* P in Al4Ga32N36: HSE06 with charge correction, and PBE+U band edges corrected to HSE06 level above the valence edge 0.3541 eV, luminescence energy 2.87 eV
* Ca in 250 nm of Ga21In15N36, doped to 3e16 cm⁻³: HSE06 with charge correction, band edges from PBE+U shifted to HSE06 level above the valence edge 0.4775 eV